Simulation summary

Formula  Space group  System  Functional  Result
alpha-BeO  -  Cr_Be, defect charge -1, spin magnetic moment 5 μ_B  DFT (PBEsol)  distance from Cr to O (the nearest O) 1.94 Å; stretching force constant between Cr and O (the nearest O) 12.0 eV/Å²; distance from Cr to O (the 2nd to 4th nearest O) 1.99 Å; stretching force constant between Cr and O (the 2nd to 4th nearest O) 10.0 eV/Å²
beta-Ga₂O₃  C2/m  Cr_Ga, Ga_oct site, q = 0, total spin moment 3 μ_B per defect  DFT (r2SCAN)  distance from Cr to O (the 3 nearest O) 1.97 Å; stretching force constant between Cr and O (the 3 nearest O) 6.8 eV/Å²; distance from Cr to O (the 4th nearest O) 2.00 Å; stretching force constant between Cr and O (the 4th nearest O) 5.2 eV/Å²; distance from Cr to O (the 5th to 6th nearest O) 2.04 Å; stretching force constant between Cr and O (the 5th to 6th nearest O) 3.6 eV/Å²